* B4PAsSb2 (#121), under biaxial strain of -1.5% in the (001) plane: r2SCAN volume 14.9 A^3/atom